Simulation summary

PBEsol gives Al2LaPd5 (I4/mmm) a formation energy per atom of -0.89 eV/atom. r2SCAN gives CCr2Sn (P63/mmc) (remark: doubtful: the run may have ended in a false, metastable or unconverged electronic or spin state) a formation energy per atom of 0.10 eV/atom. PBEsol predicts that BaSrFeTaO6 (F-43m) (remark: not the ground state) has a formation energy per atom of -2.66 eV/atom. PBEsol gives GaHfS (P4/nmm) a formation energy per atom of -1.10 eV/atom. PET-OMat-S (machine-learned potential) predicts that RhPdZnAl (P4mm) has a formation energy per atom of -0.78 eV/atom. r2SCAN predicts that AlCl6La (Fm-3m) has a formation energy per atom of -2.11 eV/atom. SOGGA predicts that AgAlTa2 (I4/mmm) has a formation energy per atom of 0.01 eV/atom. r2SCAN predicts that GeSSc4Se2 (P2/m) has a formation energy per atom of -1.75 eV/atom. RPA@PBEsol gives C4Nb3Ti (Pm-3m) (remark: doubtful: it includes the strain energy of another functional's geometry) a formation energy per atom of -0.74 eV/atom. MACE-MPA-0 (machine-learned potential) predicts that Ca3InO (Pm-3m) has a formation energy per atom of -1.48 eV/atom. LDA gives IrNaSe2 (P-3m1) a formation energy per atom of -0.56 eV/atom. LAK predicts that rutile GeO2 has a formation energy per atom of -1.92 eV/atom. In experiments on GeO2 (P42/mnm), the formation enthalpy is -580 kJ/mol (tetragonal, 298 K). r2SCAN gives AlAs2GaInSb (Cm) a formation energy per atom of -0.34 eV/atom. r2SCAN gives HgLi4P2 (R-3m) a formation energy per atom of -0.64 eV/atom. AM05 predicts that ordered K0.2Na0.8Cl (R-3m) has a formation energy per atom of -1.78 eV/atom. r2SCAN gives Ba3STe2 (P-3m1) a formation energy per atom of -2.20 eV/atom. PBEsol gives LaV2Si2C (P4/mmm) a formation energy per atom of -0.67 eV/atom. PBEsol predicts that Tl2MnSnS4 (I-42m) has a formation energy per atom of -0.41 eV/atom. TPSS predicts that ordered Cd0.625Hg0.375S (P3m1) (remark: doubtful: it includes the strain energy of another functional's geometry) has a formation energy per atom of -0.42 eV/atom. PET-OMAD-S (machine-learned potential) gives Ag3I4Li (I-42m) a formation energy per atom of -0.56 eV/atom. HSE06 predicts that AgCaNi2Zn2 (P-3m1) has a formation energy per atom of -0.09 eV/atom. r2SCAN gives MgGaPd2 (Fm-3m) a formation energy per atom of -0.71 eV/atom. LDA gives Ta2Nb3CN4 (P-6m2) (remark: doubtful: it includes the strain energy of another functional's geometry) a formation energy per atom of -1.34 eV/atom. HSE06 predicts that Au2Ga2Sn (P-3m1) has a formation energy per atom of -0.12 eV/atom.